FeSi2 [Cmce] by r²SCAN -> r2SCAN phonon thermal conductivity in the a direction at room temperature from Boltzmann transport theory 26.59 W/mK, b-axis lattice thermal conductivity at room temperature from the Boltzmann transport equation with r2SCAN 26.92 W/mK, lattice thermal conductivity along the c axis at room temperature (BTE, r2SCAN) 27.23 W/mK, r2SCAN BTE mean free path Λ_50 at 50% thermal conductivity accumulation at room temperature 53.9 nm, direction-averaged phonon thermal conductivity of the isotopically pure crystal at room temperature from the Boltzmann transport equation with r2SCAN 27.83 W/mK, 4ph scattering rate Γ_4ph normalised by the total rate for heat-carrying modes at room temperature (BTE with r2SCAN force constants) 3.0 %; vs lab value: thermal conductivity = 4 W/(m K) (β, 300 K, lattice part)
CdAlSbS [R3m] by r²SCAN+rVV10 -> r2SCAN phonon thermal conductivity in the a direction at room temperature from Boltzmann transport theory 10.56 W/mK, b-axis lattice thermal conductivity at room temperature from the Boltzmann transport equation with r2SCAN 10.56 W/mK, lattice thermal conductivity along the c axis at room temperature (BTE, r2SCAN) 8.82 W/mK, r2SCAN BTE mean free path Λ_50 at 50% thermal conductivity accumulation at room temperature 101.5 nm, direction-averaged phonon thermal conductivity of the isotopically pure crystal at room temperature from the Boltzmann transport equation with r2SCAN 10.20 W/mK, 4ph scattering rate Γ_4ph normalised by the total rate for heat-carrying modes at room temperature (BTE with r2SCAN force constants) 17.8 %
MnTi3Se6 [R-3] by r²SCAN (remark: without scattering by electrons or spins) -> r2SCAN phonon thermal conductivity in the a direction at room temperature from Boltzmann transport theory 3.13 W/mK, b-axis lattice thermal conductivity at room temperature from the Boltzmann transport equation with r2SCAN 3.13 W/mK, lattice thermal conductivity along the c axis at room temperature (BTE, r2SCAN) 1.54 W/mK, direction-averaged phonon thermal conductivity of the isotopically pure crystal at room temperature from the Boltzmann transport equation with r2SCAN 2.61 W/mK, largest principal value of the r2SCAN BTE lattice thermal conductivity tensor at room temperature 3.13 W/mK
BiSbTe3 [P2/m] by r²SCAN+rVV10 -> r2SCAN phonon thermal conductivity in the a direction at room temperature from Boltzmann transport theory 1.87 W/mK, b-axis lattice thermal conductivity at room temperature from the Boltzmann transport equation with r2SCAN 1.77 W/mK, lattice thermal conductivity along the c axis at room temperature (BTE, r2SCAN) 0.59 W/mK, r2SCAN BTE mean free path Λ_50 at 50% thermal conductivity accumulation at room temperature 31.0 nm, direction-averaged phonon thermal conductivity of the isotopically pure crystal at room temperature from the Boltzmann transport equation with r2SCAN 1.39 W/mK, 4ph scattering rate Γ_4ph normalised by the total rate for heat-carrying modes at room temperature (BTE with r2SCAN force constants) 7.5 %; vs lab value: BiSbTe3 (R-3m): thermal conductivity = 0.6 W/(m K) (single crystal, in the basal plane, 298 K, lattice part, p-type), thermal conductivity = 1 W/(m K) (lattice part, p-type)
CsSmCdS3 [Cmcm] by r²SCAN -> r2SCAN phonon thermal conductivity in the a direction at room temperature from Boltzmann transport theory 1.91 W/mK, b-axis lattice thermal conductivity at room temperature from the Boltzmann transport equation with r2SCAN 0.46 W/mK, lattice thermal conductivity along the c axis at room temperature (BTE, r2SCAN) 1.20 W/mK, r2SCAN BTE mean free path Λ_50 at 50% thermal conductivity accumulation at room temperature 7.5 nm, direction-averaged phonon thermal conductivity of the isotopically pure crystal at room temperature from the Boltzmann transport equation with r2SCAN 1.21 W/mK, 4ph scattering rate Γ_4ph normalised by the total rate for heat-carrying modes at room temperature (BTE with r2SCAN force constants) 17.7 %
BiSbTeSe2 [R3m] by r²SCAN+rVV10 -> r2SCAN phonon thermal conductivity in the a direction at room temperature from Boltzmann transport theory 2.15 W/mK, b-axis lattice thermal conductivity at room temperature from the Boltzmann transport equation with r2SCAN 2.15 W/mK, lattice thermal conductivity along the c axis at room temperature (BTE, r2SCAN) 0.73 W/mK, r2SCAN BTE mean free path Λ_50 at 50% thermal conductivity accumulation at room temperature 26.0 nm, direction-averaged phonon thermal conductivity of the isotopically pure crystal at room temperature from the Boltzmann transport equation with r2SCAN 1.68 W/mK, 4ph scattering rate Γ_4ph normalised by the total rate for heat-carrying modes at room temperature (BTE with r2SCAN force constants) 6.9 %
GeS2 [P42/nmc] by r²SCAN+rVV10 -> r2SCAN phonon thermal conductivity in the a direction at room temperature from Boltzmann transport theory 37.86 W/mK, b-axis lattice thermal conductivity at room temperature from the Boltzmann transport equation with r2SCAN 37.86 W/mK, lattice thermal conductivity along the c axis at room temperature (BTE, r2SCAN) 1.28 W/mK, r2SCAN BTE mean free path Λ_50 at 50% thermal conductivity accumulation at room temperature 53.9 nm, direction-averaged phonon thermal conductivity of the isotopically pure crystal at room temperature from the Boltzmann transport equation with r2SCAN 27.14 W/mK, 4ph scattering rate Γ_4ph normalised by the total rate for heat-carrying modes at room temperature (BTE with r2SCAN force constants) 8.6 %
BeGeSbP [Cc] by r²SCAN -> r2SCAN phonon thermal conductivity in the a direction at room temperature from Boltzmann transport theory 32.07 W/mK, b-axis lattice thermal conductivity at room temperature from the Boltzmann transport equation with r2SCAN 30.87 W/mK, lattice thermal conductivity along the c axis at room temperature (BTE, r2SCAN) 33.67 W/mK, r2SCAN BTE mean free path Λ_50 at 50% thermal conductivity accumulation at room temperature 405.1 nm, direction-averaged phonon thermal conductivity of the isotopically pure crystal at room temperature from the Boltzmann transport equation with r2SCAN 34.02 W/mK, 4ph scattering rate Γ_4ph normalised by the total rate for heat-carrying modes at room temperature (BTE with r2SCAN force constants) 6.0 %
Rb2Te3 [Pnma] by r²SCAN+rVV10 -> r2SCAN phonon thermal conductivity in the a direction at room temperature from Boltzmann transport theory 0.51 W/mK, b-axis lattice thermal conductivity at room temperature from the Boltzmann transport equation with r2SCAN 0.51 W/mK, lattice thermal conductivity along the c axis at room temperature (BTE, r2SCAN) 0.39 W/mK, r2SCAN BTE mean free path Λ_50 at 50% thermal conductivity accumulation at room temperature 8.7 nm, direction-averaged phonon thermal conductivity of the isotopically pure crystal at room temperature from the Boltzmann transport equation with r2SCAN 0.47 W/mK, 4ph scattering rate Γ_4ph normalised by the total rate for heat-carrying modes at room temperature (BTE with r2SCAN force constants) 11.8 %
Nd2GeBr2 [P-3m1] by r²SCAN+rVV10 -> r2SCAN phonon thermal conductivity in the a direction at room temperature from Boltzmann transport theory 7.36 W/mK, b-axis lattice thermal conductivity at room temperature from the Boltzmann transport equation with r2SCAN 7.36 W/mK, lattice thermal conductivity along the c axis at room temperature (BTE, r2SCAN) 1.00 W/mK, r2SCAN BTE mean free path Λ_50 at 50% thermal conductivity accumulation at room temperature 38.8 nm, direction-averaged phonon thermal conductivity of the isotopically pure crystal at room temperature from the Boltzmann transport equation with r2SCAN 5.36 W/mK, 4ph scattering rate Γ_4ph normalised by the total rate for heat-carrying modes at room temperature (BTE with r2SCAN force constants) 9.7 %
AgZnGaTe3 [Cm] by r²SCAN -> r2SCAN phonon thermal conductivity in the a direction at room temperature from Boltzmann transport theory 2.84 W/mK, b-axis lattice thermal conductivity at room temperature from the Boltzmann transport equation with r2SCAN 3.56 W/mK, lattice thermal conductivity along the c axis at room temperature (BTE, r2SCAN) 2.73 W/mK, r2SCAN BTE mean free path Λ_50 at 50% thermal conductivity accumulation at room temperature 101.8 nm, direction-averaged phonon thermal conductivity of the isotopically pure crystal at room temperature from the Boltzmann transport equation with r2SCAN 3.11 W/mK, 4ph scattering rate Γ_4ph normalised by the total rate for heat-carrying modes at room temperature (BTE with r2SCAN force constants) 22.1 %
Zn2SnSiP4 [I-4] by r²SCAN -> r2SCAN phonon thermal conductivity in the a direction at room temperature from Boltzmann transport theory 28.85 W/mK, b-axis lattice thermal conductivity at room temperature from the Boltzmann transport equation with r2SCAN 28.85 W/mK, lattice thermal conductivity along the c axis at room temperature (BTE, r2SCAN) 25.67 W/mK, r2SCAN BTE mean free path Λ_50 at 50% thermal conductivity accumulation at room temperature 502.5 nm, direction-averaged phonon thermal conductivity of the isotopically pure crystal at room temperature from the Boltzmann transport equation with r2SCAN 29.30 W/mK, 4ph scattering rate Γ_4ph normalised by the total rate for heat-carrying modes at room temperature (BTE with r2SCAN force constants) 7.7 %
mullite-type Bi2Fe4O9 by r²SCAN (remark: without scattering by spins) -> r2SCAN phonon thermal conductivity in the a direction at room temperature from Boltzmann transport theory 3.15 W/mK, b-axis lattice thermal conductivity at room temperature from the Boltzmann transport equation with r2SCAN 3.73 W/mK, lattice thermal conductivity along the c axis at room temperature (BTE, r2SCAN) 3.84 W/mK, direction-averaged phonon thermal conductivity of the isotopically pure crystal at room temperature from the Boltzmann transport equation with r2SCAN 3.59 W/mK, largest principal value of the r2SCAN BTE lattice thermal conductivity tensor at room temperature 3.84 W/mK
La2MoO6 [I41/acd] by r²SCAN -> r2SCAN phonon thermal conductivity in the a direction at room temperature from Boltzmann transport theory 3.44 W/mK, b-axis lattice thermal conductivity at room temperature from the Boltzmann transport equation with r2SCAN 3.44 W/mK, lattice thermal conductivity along the c axis at room temperature (BTE, r2SCAN) 2.41 W/mK, r2SCAN BTE mean free path Λ_50 at 50% thermal conductivity accumulation at room temperature 10.9 nm, direction-averaged phonon thermal conductivity of the isotopically pure crystal at room temperature from the Boltzmann transport equation with r2SCAN 3.12 W/mK, 4ph scattering rate Γ_4ph normalised by the total rate for heat-carrying modes at room temperature (BTE with r2SCAN force constants) 6.7 %
stannite CuZn2GaSe4 [I-42m] by r²SCAN -> r2SCAN phonon thermal conductivity in the a direction at room temperature from Boltzmann transport theory 9.19 W/mK, b-axis lattice thermal conductivity at room temperature from the Boltzmann transport equation with r2SCAN 9.19 W/mK, lattice thermal conductivity along the c axis at room temperature (BTE, r2SCAN) 9.86 W/mK, r2SCAN BTE mean free path Λ_50 at 50% thermal conductivity accumulation at room temperature 141.4 nm, direction-averaged phonon thermal conductivity of the isotopically pure crystal at room temperature from the Boltzmann transport equation with r2SCAN 9.58 W/mK, 4ph scattering rate Γ_4ph normalised by the total rate for heat-carrying modes at room temperature (BTE with r2SCAN force constants) 13.1 %
Al4SiO8 [C2/m] by r²SCAN -> r2SCAN phonon thermal conductivity in the a direction at room temperature from Boltzmann transport theory 17.18 W/mK, b-axis lattice thermal conductivity at room temperature from the Boltzmann transport equation with r2SCAN 41.43 W/mK, lattice thermal conductivity along the c axis at room temperature (BTE, r2SCAN) 22.59 W/mK, r2SCAN BTE mean free path Λ_50 at 50% thermal conductivity accumulation at room temperature 50.2 nm, direction-averaged phonon thermal conductivity of the isotopically pure crystal at room temperature from the Boltzmann transport equation with r2SCAN 27.85 W/mK, 4ph scattering rate Γ_4ph normalised by the total rate for heat-carrying modes at room temperature (BTE with r2SCAN force constants) 3.4 %
HgCdPCl [Pmma] by r²SCAN+rVV10 -> r2SCAN phonon thermal conductivity in the a direction at room temperature from Boltzmann transport theory 2.03 W/mK, b-axis lattice thermal conductivity at room temperature from the Boltzmann transport equation with r2SCAN 2.18 W/mK, lattice thermal conductivity along the c axis at room temperature (BTE, r2SCAN) 0.74 W/mK, r2SCAN BTE mean free path Λ_50 at 50% thermal conductivity accumulation at room temperature 16.9 nm, direction-averaged phonon thermal conductivity of the isotopically pure crystal at room temperature from the Boltzmann transport equation with r2SCAN 1.67 W/mK, 4ph scattering rate Γ_4ph normalised by the total rate for heat-carrying modes at room temperature (BTE with r2SCAN force constants) 20.4 %
Na2AuP [Cmcm] by r²SCAN -> r2SCAN phonon thermal conductivity in the a direction at room temperature from Boltzmann transport theory 1.36 W/mK, b-axis lattice thermal conductivity at room temperature from the Boltzmann transport equation with r2SCAN 1.18 W/mK, lattice thermal conductivity along the c axis at room temperature (BTE, r2SCAN) 1.41 W/mK, r2SCAN BTE mean free path Λ_50 at 50% thermal conductivity accumulation at room temperature 4.9 nm, direction-averaged phonon thermal conductivity of the isotopically pure crystal at room temperature from the Boltzmann transport equation with r2SCAN 1.32 W/mK, 4ph scattering rate Γ_4ph normalised by the total rate for heat-carrying modes at room temperature (BTE with r2SCAN force constants) 21.0 %
CuPt-ordered InGaP2 by r²SCAN -> r2SCAN phonon thermal conductivity in the a direction at room temperature from Boltzmann transport theory 45.74 W/mK, b-axis lattice thermal conductivity at room temperature from the Boltzmann transport equation with r2SCAN 45.74 W/mK, lattice thermal conductivity along the c axis at room temperature (BTE, r2SCAN) 42.45 W/mK, r2SCAN BTE mean free path Λ_50 at 50% thermal conductivity accumulation at room temperature 332.1 nm, direction-averaged phonon thermal conductivity of the isotopically pure crystal at room temperature from the Boltzmann transport equation with r2SCAN 45.84 W/mK, 4ph scattering rate Γ_4ph normalised by the total rate for heat-carrying modes at room temperature (BTE with r2SCAN force constants) 20.1 %
SmGd3Al4O12 [Pm] by r²SCAN (remark: without scattering by spins) -> r2SCAN phonon thermal conductivity in the a direction at room temperature from Boltzmann transport theory 10.52 W/mK, b-axis lattice thermal conductivity at room temperature from the Boltzmann transport equation with r2SCAN 9.44 W/mK, lattice thermal conductivity along the c axis at room temperature (BTE, r2SCAN) 8.81 W/mK, direction-averaged phonon thermal conductivity of the isotopically pure crystal at room temperature from the Boltzmann transport equation with r2SCAN 9.65 W/mK, largest principal value of the r2SCAN BTE lattice thermal conductivity tensor at room temperature 10.52 W/mK
γ-TeO2 [P212121] by r²SCAN -> r2SCAN phonon thermal conductivity in the a direction at room temperature from Boltzmann transport theory 2.92 W/mK, b-axis lattice thermal conductivity at room temperature from the Boltzmann transport equation with r2SCAN 2.33 W/mK, lattice thermal conductivity along the c axis at room temperature (BTE, r2SCAN) 2.36 W/mK, r2SCAN BTE mean free path Λ_50 at 50% thermal conductivity accumulation at room temperature 22.5 nm, direction-averaged phonon thermal conductivity of the isotopically pure crystal at room temperature from the Boltzmann transport equation with r2SCAN 2.55 W/mK, 4ph scattering rate Γ_4ph normalised by the total rate for heat-carrying modes at room temperature (BTE with r2SCAN force constants) 11.1 %; vs lab value: TeO2 (paratellurite, P41212): thermal conductivity = 3 W/(m K) (in the basal plane), thermal conductivity = 3 W/(m K) (single crystal)
Ge2TeS2 [Cc] by r²SCAN+rVV10 -> r2SCAN phonon thermal conductivity in the a direction at room temperature from Boltzmann transport theory 0.78 W/mK, b-axis lattice thermal conductivity at room temperature from the Boltzmann transport equation with r2SCAN 0.78 W/mK, lattice thermal conductivity along the c axis at room temperature (BTE, r2SCAN) 0.75 W/mK, r2SCAN BTE mean free path Λ_50 at 50% thermal conductivity accumulation at room temperature 13.7 nm, direction-averaged phonon thermal conductivity of the isotopically pure crystal at room temperature from the Boltzmann transport equation with r2SCAN 0.73 W/mK, 4ph scattering rate Γ_4ph normalised by the total rate for heat-carrying modes at room temperature (BTE with r2SCAN force constants) 19.1 %
Gd2Ni2Cl [P-6m2] by r²SCAN+rVV10 (remark: without scattering by electrons or spins; metallic, and in good metals electrons carry most of the heat; the lattice part leaves out scattering by electrons, so may be too high) -> r2SCAN phonon thermal conductivity in the a direction at room temperature from Boltzmann transport theory 1.88 W/mK, b-axis lattice thermal conductivity at room temperature from the Boltzmann transport equation with r2SCAN 1.88 W/mK, lattice thermal conductivity along the c axis at room temperature (BTE, r2SCAN) 0.70 W/mK, direction-averaged phonon thermal conductivity of the isotopically pure crystal at room temperature from the Boltzmann transport equation with r2SCAN 1.50 W/mK, largest principal value of the r2SCAN BTE lattice thermal conductivity tensor at room temperature 1.88 W/mK
calcite LuBO3 [R-3c] by r²SCAN -> r2SCAN phonon thermal conductivity in the a direction at room temperature from Boltzmann transport theory 8.59 W/mK, b-axis lattice thermal conductivity at room temperature from the Boltzmann transport equation with r2SCAN 8.59 W/mK, lattice thermal conductivity along the c axis at room temperature (BTE, r2SCAN) 9.43 W/mK, r2SCAN BTE mean free path Λ_50 at 50% thermal conductivity accumulation at room temperature 51.4 nm, direction-averaged phonon thermal conductivity of the isotopically pure crystal at room temperature from the Boltzmann transport equation with r2SCAN 9.00 W/mK, 4ph scattering rate Γ_4ph normalised by the total rate for heat-carrying modes at room temperature (BTE with r2SCAN force constants) 4.9 %
ZnSnF6 [R-3] by r²SCAN -> r2SCAN phonon thermal conductivity in the a direction at room temperature from Boltzmann transport theory 4.46 W/mK, b-axis lattice thermal conductivity at room temperature from the Boltzmann transport equation with r2SCAN 4.46 W/mK, lattice thermal conductivity along the c axis at room temperature (BTE, r2SCAN) 6.62 W/mK, r2SCAN BTE mean free path Λ_50 at 50% thermal conductivity accumulation at room temperature 15.1 nm, direction-averaged phonon thermal conductivity of the isotopically pure crystal at room temperature from the Boltzmann transport equation with r2SCAN 5.21 W/mK, 4ph scattering rate Γ_4ph normalised by the total rate for heat-carrying modes at room temperature (BTE with r2SCAN force constants) 12.2 %
Li4Ti5O12 [C2/c] by r²SCAN -> r2SCAN phonon thermal conductivity in the a direction at room temperature from Boltzmann transport theory 2.36 W/mK, b-axis lattice thermal conductivity at room temperature from the Boltzmann transport equation with r2SCAN 2.10 W/mK, lattice thermal conductivity along the c axis at room temperature (BTE, r2SCAN) 1.65 W/mK, r2SCAN BTE mean free path Λ_50 at 50% thermal conductivity accumulation at room temperature 4.6 nm, direction-averaged phonon thermal conductivity of the isotopically pure crystal at room temperature from the Boltzmann transport equation with r2SCAN 2.09 W/mK, 4ph scattering rate Γ_4ph normalised by the total rate for heat-carrying modes at room temperature (BTE with r2SCAN force constants) 22.5 %
AgZnGaS3 [Cm] by r²SCAN -> r2SCAN phonon thermal conductivity in the a direction at room temperature from Boltzmann transport theory 2.72 W/mK, b-axis lattice thermal conductivity at room temperature from the Boltzmann transport equation with r2SCAN 3.73 W/mK, lattice thermal conductivity along the c axis at room temperature (BTE, r2SCAN) 2.77 W/mK, r2SCAN BTE mean free path Λ_50 at 50% thermal conductivity accumulation at room temperature 94.4 nm, direction-averaged phonon thermal conductivity of the isotopically pure crystal at room temperature from the Boltzmann transport equation with r2SCAN 3.18 W/mK, 4ph scattering rate Γ_4ph normalised by the total rate for heat-carrying modes at room temperature (BTE with r2SCAN force constants) 27.3 %
MgZn3O4 [Cm] by r²SCAN -> r2SCAN phonon thermal conductivity in the a direction at room temperature from Boltzmann transport theory 26.64 W/mK, b-axis lattice thermal conductivity at room temperature from the Boltzmann transport equation with r2SCAN 31.94 W/mK, lattice thermal conductivity along the c axis at room temperature (BTE, r2SCAN) 26.33 W/mK, r2SCAN BTE mean free path Λ_50 at 50% thermal conductivity accumulation at room temperature 117.6 nm, direction-averaged phonon thermal conductivity of the isotopically pure crystal at room temperature from the Boltzmann transport equation with r2SCAN 30.52 W/mK, 4ph scattering rate Γ_4ph normalised by the total rate for heat-carrying modes at room temperature (BTE with r2SCAN force constants) 8.2 %
NaLiZnS2 [P3m1] by r²SCAN+rVV10 -> r2SCAN phonon thermal conductivity in the a direction at room temperature from Boltzmann transport theory 4.46 W/mK, b-axis lattice thermal conductivity at room temperature from the Boltzmann transport equation with r2SCAN 4.46 W/mK, lattice thermal conductivity along the c axis at room temperature (BTE, r2SCAN) 2.13 W/mK, r2SCAN BTE mean free path Λ_50 at 50% thermal conductivity accumulation at room temperature 24.2 nm, direction-averaged phonon thermal conductivity of the isotopically pure crystal at room temperature from the Boltzmann transport equation with r2SCAN 3.75 W/mK, 4ph scattering rate Γ_4ph normalised by the total rate for heat-carrying modes at room temperature (BTE with r2SCAN force constants) 8.5 %
alpha-AlAsO4 by r²SCAN -> r2SCAN phonon thermal conductivity in the a direction at room temperature from Boltzmann transport theory 3.23 W/mK, b-axis lattice thermal conductivity at room temperature from the Boltzmann transport equation with r2SCAN 3.23 W/mK, lattice thermal conductivity along the c axis at room temperature (BTE, r2SCAN) 6.76 W/mK, r2SCAN BTE mean free path Λ_50 at 50% thermal conductivity accumulation at room temperature 28.9 nm, direction-averaged phonon thermal conductivity of the isotopically pure crystal at room temperature from the Boltzmann transport equation with r2SCAN 4.41 W/mK, 4ph scattering rate Γ_4ph normalised by the total rate for heat-carrying modes at room temperature (BTE with r2SCAN force constants) 31.1 %
MgCdTeS [P3m1] by r²SCAN+rVV10 -> r2SCAN phonon thermal conductivity in the a direction at room temperature from Boltzmann transport theory 7.94 W/mK, b-axis lattice thermal conductivity at room temperature from the Boltzmann transport equation with r2SCAN 7.94 W/mK, lattice thermal conductivity along the c axis at room temperature (BTE, r2SCAN) 4.95 W/mK, r2SCAN BTE mean free path Λ_50 at 50% thermal conductivity accumulation at room temperature 24.7 nm, direction-averaged phonon thermal conductivity of the isotopically pure crystal at room temperature from the Boltzmann transport equation with r2SCAN 7.12 W/mK, 4ph scattering rate Γ_4ph normalised by the total rate for heat-carrying modes at room temperature (BTE with r2SCAN force constants) 25.1 %
Ca5Sn2As6 [Pbam] by r²SCAN+rVV10 -> r2SCAN phonon thermal conductivity in the a direction at room temperature from Boltzmann transport theory 1.04 W/mK, b-axis lattice thermal conductivity at room temperature from the Boltzmann transport equation with r2SCAN 0.81 W/mK, lattice thermal conductivity along the c axis at room temperature (BTE, r2SCAN) 2.08 W/mK, r2SCAN BTE mean free path Λ_50 at 50% thermal conductivity accumulation at room temperature 10.5 nm, direction-averaged phonon thermal conductivity of the isotopically pure crystal at room temperature from the Boltzmann transport equation with r2SCAN 1.32 W/mK, 4ph scattering rate Γ_4ph normalised by the total rate for heat-carrying modes at room temperature (BTE with r2SCAN force constants) 8.7 %